Calculated properties

Q: What does transition-state theory with Eckart tunneling on PW6B95-D3(BJ)//ωB97X-D3(BJ) give for the formation of MoOCl$_2$ and CO$_2$ from MoO$_2$Cl$_2$ and CO by gas-phase O-atom transfer (remark: the same calculation in ωB97M-V missed its lab check on rates; needs a change of spin, so may be far slower)?
A: The base-10 logarithm of the bimolecular rate constant in cm³ molecule⁻¹ s⁻¹ for the singlet path at 100 °C in the high-pressure limit is -30.1, the base-10 logarithm of the bimolecular rate constant in cm³ molecule⁻¹ s⁻¹ for the singlet path at 200 °C in the high-pressure limit is -26.6, the base-10 logarithm of the bimolecular rate constant in cm³ molecule⁻¹ s⁻¹ for the singlet path at 300 °C in the high-pressure limit is -24.3 and the base-10 logarithm of the bimolecular rate constant in cm³ molecule⁻¹ s⁻¹ for the singlet path at 400 °C in the high-pressure limit is -22.7.

Q: What does transition-state theory with Eckart tunneling on PW6B95-D3(BJ)//ωB97X-D3(BJ) give for the gas-phase formation of Al(SiHCl$_2$)(CH$_3$)$_2$ and CH$_4$ from Al(CH$_3$)$_3$ and SiH$_2$Cl$_2$ by silylation (remark: not checked against measurements)?
A: The log10 of the high-pressure-limit rate constant (cm³ molecule⁻¹ s⁻¹) at 100 °C is -30.1, the log10 of the high-pressure-limit rate constant (cm³ molecule⁻¹ s⁻¹) at 200 °C is -26.9, the log10 of the high-pressure-limit rate constant (cm³ molecule⁻¹ s⁻¹) at 300 °C is -24.7 and the log10 of the high-pressure-limit rate constant (cm³ molecule⁻¹ s⁻¹) at 400 °C is -23.1.

Task: estimate the transition-state theory with Eckart tunneling on PW6B95-D3(BJ)//ωB97X-D3(BJ) (ωB97X-V for some structures) result for the gas-phase oxidative addition Ru(cymene) + NH3 → RuH(cymene)(NH2) (cymene: p-cymene) (remark: the same calculation in ωB97M-V missed its lab check on rates; needs a change of spin, so may be far slower; may be far slower at low pressure).
Answer: log10 of the triplet-channel high-pressure limiting rate coefficient in cm³ molecule⁻¹ s⁻¹ at 100 °C -15.2, log10 of the triplet-channel high-pressure limiting rate coefficient in cm³ molecule⁻¹ s⁻¹ at 200 °C -14.8, log10 of the triplet-channel high-pressure limiting rate coefficient in cm³ molecule⁻¹ s⁻¹ at 300 °C -14.6 and log10 of the triplet-channel high-pressure limiting rate coefficient in cm³ molecule⁻¹ s⁻¹ at 400 °C -14.3

Task: estimate the transition-state theory with Eckart tunneling on CCSD(T)//ωB97X-D3(BJ) result for the abstraction reaction AlF$_3$ + CH$_3$ → AlF$_2$ + CH$_3$F in the gas phase (remark: this method's rates of abstraction were about tenfold off measurements).
Answer: log10 of the high-pressure-limit rate constant (cm³ molecule⁻¹ s⁻¹) at 100 °C -42.4, log10 of the high-pressure-limit rate constant (cm³ molecule⁻¹ s⁻¹) at 200 °C -36.0, log10 of the high-pressure-limit rate constant (cm³ molecule⁻¹ s⁻¹) at 300 °C -31.8 and log10 of the high-pressure-limit rate constant (cm³ molecule⁻¹ s⁻¹) at 400 °C -28.9

Q: What does transition-state theory with Eckart tunneling on CCSD(T)//ωB97X-D3(BJ) give for the vapor-phase oxidative addition (OA) step IrCl(CO)$_3$ + SiH$_4$ → IrH(SiH$_3$)Cl(CO)$_3$ (remark: the same calculation in ωB97M-V missed its lab check on rates; may be far slower at low pressure; its basis overbinds saddles with such heavy atoms, so the barrier is probably too low)?
A: The log10 of the high-pressure-limit rate constant (cm³ molecule⁻¹ s⁻¹) at 100 °C is -15.5, the log10 of the high-pressure-limit rate constant (cm³ molecule⁻¹ s⁻¹) at 200 °C is -15.0, the log10 of the high-pressure-limit rate constant (cm³ molecule⁻¹ s⁻¹) at 300 °C is -14.6 and the log10 of the high-pressure-limit rate constant (cm³ molecule⁻¹ s⁻¹) at 400 °C is -14.3.

Q: What does transition-state theory with Eckart tunneling on PBE0-D3(BJ)//ωB97X-D3(BJ) give for the gas-phase reaction Hf(N(CH3)2)3Cp + cyclo[CH2SiH2CH2SiH2] → Hf(CH2SiH2CH2SiH2N(CH3)2)(N(CH3)2)2Cp (second reactant: a molecular model of a carbosilane ring of two Si; surface modeled: a low-k organosilicate) (remark: not checked against measurements; another of the model's groups binds in the highest saddle, which may lie too low)?
A: The log10 of the high-pressure-limit rate constant (cm³ molecule⁻¹ s⁻¹) at 100 °C is -25.5, the log10 of the high-pressure-limit rate constant (cm³ molecule⁻¹ s⁻¹) at 200 °C is -23.9, the log10 of the high-pressure-limit rate constant (cm³ molecule⁻¹ s⁻¹) at 300 °C is -22.7 and the log10 of the high-pressure-limit rate constant (cm³ molecule⁻¹ s⁻¹) at 400 °C is -21.9.

Q: What does transition-state theory with Eckart tunneling on PW6B95-D3(BJ)//ωB97X-D3(BJ) give for the vapor-phase oxidative addition (OA) step IrCl(CO)$_2$ + H$_2$ → IrH$_2$Cl(CO)$_2$ (remark: the same calculation in ωB97M-V missed its lab check on rates; overstated, as the saddle lies below the reactants; may be far slower at low pressure)?
A: The log10 of the high-pressure-limit rate constant (cm³ molecule⁻¹ s⁻¹) at 100 °C is -10.1, the log10 of the high-pressure-limit rate constant (cm³ molecule⁻¹ s⁻¹) at 200 °C is -10.4, the log10 of the high-pressure-limit rate constant (cm³ molecule⁻¹ s⁻¹) at 300 °C is -10.7 and the log10 of the high-pressure-limit rate constant (cm³ molecule⁻¹ s⁻¹) at 400 °C is -10.8.

Q: What does transition-state theory with Eckart tunneling on PBE0-D3(BJ)//ωB97X-D3(BJ) give for the gas-phase silylation Rh(C2H4)2(acac) + Si2H6 → Rh(C2H4)2(SiH3) + SiH3OC(CH3)(CHC(CH3)(O)) (acac: acetylacetonate) (remark: not checked against measurements; a far lower saddle may exist; the pair may be trapped as a complex)?
A: The log10 of the high-pressure-limit rate constant (cm³ molecule⁻¹ s⁻¹) at 100 °C is -22.6, the log10 of the high-pressure-limit rate constant (cm³ molecule⁻¹ s⁻¹) at 200 °C is -21.0, the log10 of the high-pressure-limit rate constant (cm³ molecule⁻¹ s⁻¹) at 300 °C is -19.9 and the log10 of the high-pressure-limit rate constant (cm³ molecule⁻¹ s⁻¹) at 400 °C is -19.1.

Q: What does transition-state theory with Eckart tunneling on ωB97M-V//ωB97X-D3(BJ) give for the protolytic elimination of CH$_3$CHCH$_2$ from Ni(CH$_2$CHCH$_2$)$_2$ + HCOOH to form Ni(CH$_2$CHCH$_2$)(HCOO) in the gas phase (remark: this method missed its lab check on rates)?
A: The log10 of the high-pressure-limit rate constant (cm³ molecule⁻¹ s⁻¹) at 100 °C is -19.8, the log10 of the high-pressure-limit rate constant (cm³ molecule⁻¹ s⁻¹) at 200 °C is -18.8, the log10 of the high-pressure-limit rate constant (cm³ molecule⁻¹ s⁻¹) at 300 °C is -18.0 and the log10 of the high-pressure-limit rate constant (cm³ molecule⁻¹ s⁻¹) at 400 °C is -17.5.

Task: estimate the transition-state theory with Eckart tunneling on ωB97M-V//ωB97X-D3(BJ) result for the gas-phase reaction MoO2Br2 + Si(OH)2(OSiH3)2 → MoO2(OSi(OH)(OSiH3)2)Br + HBr (second reactant: a molecular model of a geminal silanol; surface modeled: silica) (remark: not checked against measurements; another of the model's groups binds in the highest saddle, which may lie too low).
Answer: log10 of the high-pressure-limit rate constant (cm³ molecule⁻¹ s⁻¹) at 100 °C -21.9, log10 of the high-pressure-limit rate constant (cm³ molecule⁻¹ s⁻¹) at 200 °C -20.9, log10 of the high-pressure-limit rate constant (cm³ molecule⁻¹ s⁻¹) at 300 °C -20.2 and log10 of the high-pressure-limit rate constant (cm³ molecule⁻¹ s⁻¹) at 400 °C -19.7

Q: What does transition-state theory with Eckart tunneling on ωB97M-V//ωB97X-D3(BJ) give for the gas-phase reaction MoO2Br2 + Si(NH2)(OSiH3)3 → MoO2(NHSi(OSiH3)3)Br + HBr (second reactant: a molecular model of an amino group on oxide; surface modeled: silicon oxynitride) (remark: not checked against measurements; another of the model's groups binds in the highest saddle, which may lie too low)?
A: The log10 of the high-pressure-limit rate constant (cm³ molecule⁻¹ s⁻¹) at 100 °C is -23.4, the log10 of the high-pressure-limit rate constant (cm³ molecule⁻¹ s⁻¹) at 200 °C is -22.2, the log10 of the high-pressure-limit rate constant (cm³ molecule⁻¹ s⁻¹) at 300 °C is -21.4 and the log10 of the high-pressure-limit rate constant (cm³ molecule⁻¹ s⁻¹) at 400 °C is -20.7.

Task: estimate the transition-state theory with Eckart tunneling on PBE0-D3(BJ)//ωB97X-D3(BJ) result for the gas-phase abstraction Ir(acac)(CO)2 + NH2 → Ir(CH3C(O)CHC(CH2)O)(CO)2 + NH3 (acac: acetylacetonate) (remark: not checked against measurements).
Answer: log10 of the high-pressure-limit rate constant (cm³ molecule⁻¹ s⁻¹) at 100 °C -14.2, log10 of the high-pressure-limit rate constant (cm³ molecule⁻¹ s⁻¹) at 200 °C -14.0, log10 of the high-pressure-limit rate constant (cm³ molecule⁻¹ s⁻¹) at 300 °C -13.8 and log10 of the high-pressure-limit rate constant (cm³ molecule⁻¹ s⁻¹) at 400 °C -13.7

Task: estimate the transition-state theory with Eckart tunneling on r²SCAN-D4//ωB97X-D3(BJ) result for the vapor-phase oxidative addition (OA) step Co(CO)$_2$(NO) + H$_2$O → CoH(OH)(CO)$_2$(NO) (remark: the same calculation in ωB97M-V missed its lab check on rates; spin-contaminated; may be far slower at low pressure).
Answer: log10 of the high-pressure-limit rate constant (cm³ molecule⁻¹ s⁻¹) at 100 °C -27.6, log10 of the high-pressure-limit rate constant (cm³ molecule⁻¹ s⁻¹) at 200 °C -24.6, log10 of the high-pressure-limit rate constant (cm³ molecule⁻¹ s⁻¹) at 300 °C -22.6 and log10 of the high-pressure-limit rate constant (cm³ molecule⁻¹ s⁻¹) at 400 °C -21.1

Task: estimate the transition-state theory with Eckart tunneling on CCSD(T)//ωB97X-D3(BJ) (ωB97X-V for some structures) result for the gas-phase addition WOF4 + NH3 → W(NH2)(OH)F4 (remark: not checked against measurements; may be far slower at low pressure; its basis overbinds saddles with such heavy atoms, so the barrier is probably too low).
Answer: log10 of the high-pressure-limit rate constant (cm³ molecule⁻¹ s⁻¹) at 100 °C -29.7, log10 of the high-pressure-limit rate constant (cm³ molecule⁻¹ s⁻¹) at 200 °C -26.2, log10 of the high-pressure-limit rate constant (cm³ molecule⁻¹ s⁻¹) at 300 °C -23.9 and log10 of the high-pressure-limit rate constant (cm³ molecule⁻¹ s⁻¹) at 400 °C -22.2

Task: estimate the transition-state theory with Eckart tunneling on r²SCAN-D4//ωB97X-D3(BJ) result for the gas-phase reaction MoO2Br2 + Si(OH)(NH2)3 → MoO(OSi(NH2)3)(OH)Br2 (second reactant: a molecular model of a silanol on nitride; surface modeled: silicon nitride) (remark: not checked against measurements; another of the model's groups binds in the highest saddle, which may lie too low; part of the path wasn't followed, so the barrier may be higher).
Answer: log10 of the high-pressure-limit rate constant (cm³ molecule⁻¹ s⁻¹) at 100 °C -17.9, log10 of the high-pressure-limit rate constant (cm³ molecule⁻¹ s⁻¹) at 200 °C -17.8, log10 of the high-pressure-limit rate constant (cm³ molecule⁻¹ s⁻¹) at 300 °C -17.7 and log10 of the high-pressure-limit rate constant (cm³ molecule⁻¹ s⁻¹) at 400 °C -17.6

Q: What does transition-state theory with Eckart tunneling on PW6B95-D3(BJ)//ωB97X-D3(BJ) give for the gas-phase abstraction GeCl4 + H → GeCl3 + HCl?
A: The log10 of the high-pressure-limit rate constant (cm³ molecule⁻¹ s⁻¹) at 100 °C is -14.0, the log10 of the high-pressure-limit rate constant (cm³ molecule⁻¹ s⁻¹) at 200 °C is -13.2, the log10 of the high-pressure-limit rate constant (cm³ molecule⁻¹ s⁻¹) at 300 °C is -12.6 and the log10 of the high-pressure-limit rate constant (cm³ molecule⁻¹ s⁻¹) at 400 °C is -12.1.

Q: What does transition-state theory with Eckart tunneling on r²SCAN-D4//ωB97X-D3(BJ) give for the gas-phase reaction CoCp(CO) + HOSiH2OSiH2OH → CoH(OSiH2OSiH2OH)Cp(CO) (second reactant: a molecular model of a pair of neighbouring silanols; surface modeled: silica) (remark: not checked against measurements; a proton relay through the neighboring OH wasn't searched, and can be far lower; needs a change of spin, so may be far slower)?
A: The base-10 logarithm of the bimolecular rate constant in cm³ molecule⁻¹ s⁻¹ for the singlet path at 100 °C in the high-pressure limit is -21.1, the base-10 logarithm of the bimolecular rate constant in cm³ molecule⁻¹ s⁻¹ for the singlet path at 200 °C in the high-pressure limit is -20.3, the base-10 logarithm of the bimolecular rate constant in cm³ molecule⁻¹ s⁻¹ for the singlet path at 300 °C in the high-pressure limit is -19.8 and the base-10 logarithm of the bimolecular rate constant in cm³ molecule⁻¹ s⁻¹ for the singlet path at 400 °C in the high-pressure limit is -19.4.

Q: What does transition-state theory with Eckart tunneling on CCSD(T)//ωB97X-D3(BJ) (ωB97X-V for some structures) give for the addition reaction WOF4 + H2O → W(OH)2F4 in the gas phase (remark: not checked against measurements; may be far slower at low pressure; its basis overbinds saddles with such heavy atoms, so the barrier is probably too low)?
A: The log10 of the high-pressure-limit rate constant (cm³ molecule⁻¹ s⁻¹) at 100 °C is -24.2, the log10 of the high-pressure-limit rate constant (cm³ molecule⁻¹ s⁻¹) at 200 °C is -22.0, the log10 of the high-pressure-limit rate constant (cm³ molecule⁻¹ s⁻¹) at 300 °C is -20.5 and the log10 of the high-pressure-limit rate constant (cm³ molecule⁻¹ s⁻¹) at 400 °C is -19.3.

Q: What does transition-state theory with Eckart tunneling on PW6B95-D3(BJ)//ωB97X-D3(BJ) give for the protolytic elimination of CH$_4$ from Al(CH$_3$)$_2$Cl + CH$_3$OH to form Al(CH$_3$O)(CH$_3$)Cl in the gas phase (remark: the same calculation in ωB97M-V missed its lab check on rates; overstated, as the saddle lies below the reactants)?
A: The log10 of the high-pressure-limit rate constant (cm³ molecule⁻¹ s⁻¹) at 100 °C is -12.1, the log10 of the high-pressure-limit rate constant (cm³ molecule⁻¹ s⁻¹) at 200 °C is -12.6, the log10 of the high-pressure-limit rate constant (cm³ molecule⁻¹ s⁻¹) at 300 °C is -12.8 and the log10 of the high-pressure-limit rate constant (cm³ molecule⁻¹ s⁻¹) at 400 °C is -13.0.

Task: estimate the transition-state theory with Eckart tunneling on r²SCAN-D4//ωB97X-D3(BJ) result for the gas-phase abstraction Cu(iPr-amd) + Cl → Cu(CH3CH(CH3)NC(CH3)NC(CH3)CH3) + HCl (iPr-amd: N,N'-diisopropylacetamidinate) (remark: not checked against measurements; in ωB97M-V at 300 °C it's limited by collisions, so only an upper bound; overstated, as the saddle lies below the reactants; the pair may be trapped as a complex).
Answer: log10 of the high-pressure-limit rate constant (cm³ molecule⁻¹ s⁻¹) at 100 °C -9.4, log10 of the high-pressure-limit rate constant (cm³ molecule⁻¹ s⁻¹) at 200 °C -9.3, log10 of the high-pressure-limit rate constant (cm³ molecule⁻¹ s⁻¹) at 300 °C -9.3 and log10 of the high-pressure-limit rate constant (cm³ molecule⁻¹ s⁻¹) at 400 °C -9.3

Q: What does transition-state theory with Eckart tunneling on PBE0-D3(BJ)//ωB97X-D3(BJ) give for the gas-phase abstraction Nb((CH3)3CN)(N(CH3)2)3 + H → Nb(CH3C(CH2)(CH3)N)(N(CH3)2)3 + H2 (remark: not checked against measurements)?
A: The log10 of the high-pressure-limit rate constant (cm³ molecule⁻¹ s⁻¹) at 100 °C is -14.1, the log10 of the high-pressure-limit rate constant (cm³ molecule⁻¹ s⁻¹) at 200 °C is -13.3, the log10 of the high-pressure-limit rate constant (cm³ molecule⁻¹ s⁻¹) at 300 °C is -12.8 and the log10 of the high-pressure-limit rate constant (cm³ molecule⁻¹ s⁻¹) at 400 °C is -12.3.

Task: estimate the transition-state theory with Eckart tunneling on PBE0-D3(BJ)//ωB97X-D3(BJ) result for the gas-phase silylation TaF5 + SiHCl3 → Ta(SiCl3)F4 + HF (remark: not checked against measurements).
Answer: log10 of the high-pressure-limit rate constant (cm³ molecule⁻¹ s⁻¹) at 100 °C -37.8, log10 of the high-pressure-limit rate constant (cm³ molecule⁻¹ s⁻¹) at 200 °C -32.9, log10 of the high-pressure-limit rate constant (cm³ molecule⁻¹ s⁻¹) at 300 °C -29.7 and log10 of the high-pressure-limit rate constant (cm³ molecule⁻¹ s⁻¹) at 400 °C -27.5

Task: estimate the transition-state theory with Eckart tunneling on PBE0-D3(BJ)//ωB97X-D3(BJ) (ωB97X-V for some structures) result for the gas-phase oxidative addition Ru(PhEt) + H2O → RuH(PhEt)(OH) (PhEt: ethylbenzene) (remark: the same calculation in ωB97M-V missed its lab check on rates; needs a change of spin, so may be far slower; may be far slower at low pressure).
Answer: base-10 logarithm of the bimolecular rate constant in cm³ molecule⁻¹ s⁻¹ for the singlet path at 100 °C in the high-pressure limit -17.0, base-10 logarithm of the bimolecular rate constant in cm³ molecule⁻¹ s⁻¹ for the singlet path at 200 °C in the high-pressure limit -16.4, base-10 logarithm of the bimolecular rate constant in cm³ molecule⁻¹ s⁻¹ for the singlet path at 300 °C in the high-pressure limit -15.9 and base-10 logarithm of the bimolecular rate constant in cm³ molecule⁻¹ s⁻¹ for the singlet path at 400 °C in the high-pressure limit -15.6

Task: estimate the transition-state theory with Eckart tunneling on CCSD(T)//ωB97X-D3(BJ) result for the gas-phase reaction between MoO$_2$Cl$_2$ and H$_2$ yielding the addition product Mo(OH)$_2$Cl$_2$ (remark: not checked against measurements; needs a change of spin, so may be far slower; may be far slower at low pressure; a path in another spin may be far faster; its basis overbinds saddles with such heavy atoms, so the barrier is probably too low).
Answer: base-10 logarithm of the bimolecular rate constant in cm³ molecule⁻¹ s⁻¹ for the singlet path at 100 °C in the high-pressure limit -39.6, base-10 logarithm of the bimolecular rate constant in cm³ molecule⁻¹ s⁻¹ for the singlet path at 200 °C in the high-pressure limit -34.7, base-10 logarithm of the bimolecular rate constant in cm³ molecule⁻¹ s⁻¹ for the singlet path at 300 °C in the high-pressure limit -31.0 and base-10 logarithm of the bimolecular rate constant in cm³ molecule⁻¹ s⁻¹ for the singlet path at 400 °C in the high-pressure limit -28.4

Task: estimate the transition-state theory with Eckart tunneling on CCSD(T)//ωB97X-D3(BJ) result for the protolytic elimination of HCl from SiHCl$_3$ + HN(CH$_3$)$_2$ to form SiHCl$_2$N(CH$_3$)$_2$ in the gas phase (remark: the same calculation in ωB97M-V missed its lab check on rates).
Answer: log10 of the high-pressure-limit rate constant (cm³ molecule⁻¹ s⁻¹) at 100 °C -17.4, log10 of the high-pressure-limit rate constant (cm³ molecule⁻¹ s⁻¹) at 200 °C -16.9, log10 of the high-pressure-limit rate constant (cm³ molecule⁻¹ s⁻¹) at 300 °C -16.5 and log10 of the high-pressure-limit rate constant (cm³ molecule⁻¹ s⁻¹) at 400 °C -16.2

Q: What does transition-state theory with Eckart tunneling on CCSD(T)//ωB97X-D3(BJ) give for the gas-phase formation of Ir(SiH$_3$)(CO)$_4$ and H$_2$ from IrH(CO)$_4$ and SiH$_4$ by silylation (remark: not checked against measurements; its basis overbinds saddles with such heavy atoms, so the barrier is probably too low)?
A: The log10 of the high-pressure-limit rate constant (cm³ molecule⁻¹ s⁻¹) at 100 °C is -46.9, the log10 of the high-pressure-limit rate constant (cm³ molecule⁻¹ s⁻¹) at 200 °C is -39.9, the log10 of the high-pressure-limit rate constant (cm³ molecule⁻¹ s⁻¹) at 300 °C is -35.2 and the log10 of the high-pressure-limit rate constant (cm³ molecule⁻¹ s⁻¹) at 400 °C is -31.9.

Q: What does transition-state theory with Eckart tunneling on ωB97M-V//ωB97X-D3(BJ) give for the gas-phase reaction HN(CH3)2 + Si(OH)3(Si(OH)3) → SiH(OH)3 + Si(OH)3(N(CH3)2) (second reactant: a molecular model of an oxygen vacancy, which is an Si-Si bond; surface modeled: silica) (remark: not checked against measurements)?
A: The log10 of the high-pressure-limit rate constant (cm³ molecule⁻¹ s⁻¹) at 100 °C is -23.3, the log10 of the high-pressure-limit rate constant (cm³ molecule⁻¹ s⁻¹) at 200 °C is -21.8, the log10 of the high-pressure-limit rate constant (cm³ molecule⁻¹ s⁻¹) at 300 °C is -20.7 and the log10 of the high-pressure-limit rate constant (cm³ molecule⁻¹ s⁻¹) at 400 °C is -20.0.

Q: What does transition-state theory with Eckart tunneling on r²SCAN-D4//ωB97X-D3(BJ) give for the gas-phase abstraction Ru(CH2CHCHCH2)(PhEt) + Cl → Ru(cyclo[C(CHCH3)CHCHCHCHCH])(CH2CHCHCH2) + HCl (PhEt: ethylbenzene) (remark: not checked against measurements; in ωB97M-V at 300 °C it's limited by collisions, so only an upper bound; overstated, as the saddle lies below the reactants; the pair may be trapped as a complex)?
A: The log10 of the high-pressure-limit rate constant (cm³ molecule⁻¹ s⁻¹) at 100 °C is -9.4, the log10 of the high-pressure-limit rate constant (cm³ molecule⁻¹ s⁻¹) at 200 °C is -9.4, the log10 of the high-pressure-limit rate constant (cm³ molecule⁻¹ s⁻¹) at 300 °C is -9.3 and the log10 of the high-pressure-limit rate constant (cm³ molecule⁻¹ s⁻¹) at 400 °C is -9.3.

Q: What does transition-state theory with Eckart tunneling on PBE0-D3(BJ)//ωB97X-D3(BJ) give for the protolytic elimination of HF from ZrF$_4$ + HCl to form ZrClF$_3$ in the gas phase (remark: the same calculation in ωB97M-V missed its lab check on rates)?
A: The log10 of the high-pressure-limit rate constant (cm³ molecule⁻¹ s⁻¹) at 100 °C is -14.2, the log10 of the high-pressure-limit rate constant (cm³ molecule⁻¹ s⁻¹) at 200 °C is -13.8, the log10 of the high-pressure-limit rate constant (cm³ molecule⁻¹ s⁻¹) at 300 °C is -13.6 and the log10 of the high-pressure-limit rate constant (cm³ molecule⁻¹ s⁻¹) at 400 °C is -13.4.

Q: What does transition-state theory with Eckart tunneling on ωB97M-V//ωB97X-D3(BJ) give for the gas-phase ligand exchange Ru(Me-amd)2(CO)2 + SiH2Cl2 → Ru(Me-amd)Cl(CO)2 + SiH2ClN(C(CH3)(NCH3))(CH3) (Me-amd: N,N'-dimethylacetamidinate) (remark: not checked against measurements; overstated, as the saddle lies below the reactants)?
A: The log10 of the high-pressure-limit rate constant (cm³ molecule⁻¹ s⁻¹) at 100 °C is -17.8, the log10 of the high-pressure-limit rate constant (cm³ molecule⁻¹ s⁻¹) at 200 °C is -17.5, the log10 of the high-pressure-limit rate constant (cm³ molecule⁻¹ s⁻¹) at 300 °C is -17.3 and the log10 of the high-pressure-limit rate constant (cm³ molecule⁻¹ s⁻¹) at 400 °C is -17.1.

Task: estimate the transition-state theory with Eckart tunneling on r²SCAN-D4//ωB97X-D3(BJ) result for the gas-phase reaction Si(CH3)3(NHSi(CH3)3) + Si(OH)(OSiH3)3 → Si(CH3)3(OSi(OSiH3)3) + Si(CH3)3(NH2) (second reactant: a molecular model of a lone silanol; surface modeled: silica) (remark: not checked against measurements).
Answer: log10 of the high-pressure-limit rate constant (cm³ molecule⁻¹ s⁻¹) at 100 °C -26.1, log10 of the high-pressure-limit rate constant (cm³ molecule⁻¹ s⁻¹) at 200 °C -24.5, log10 of the high-pressure-limit rate constant (cm³ molecule⁻¹ s⁻¹) at 300 °C -23.5 and log10 of the high-pressure-limit rate constant (cm³ molecule⁻¹ s⁻¹) at 400 °C -22.8

Task: estimate the transition-state theory with Eckart tunneling on PBE0-D3(BJ)//ωB97X-D3(BJ) result for the ligand-exchange reaction Cu(acac)2(g) + AlH$_3$(g) → CuH(acac)(g) + AlH$_2$(acac)(g) (acac: acetylacetonate) (remark: not checked against measurements; in ωB97M-V at 300 °C it's limited by collisions, so only an upper bound; a far lower saddle may exist; overstated, as the saddle lies below the reactants).
Answer: log10 of the high-pressure-limit rate constant (cm³ molecule⁻¹ s⁻¹) at 100 °C -9.4, log10 of the high-pressure-limit rate constant (cm³ molecule⁻¹ s⁻¹) at 200 °C -9.3, log10 of the high-pressure-limit rate constant (cm³ molecule⁻¹ s⁻¹) at 300 °C -9.3 and log10 of the high-pressure-limit rate constant (cm³ molecule⁻¹ s⁻¹) at 400 °C -9.2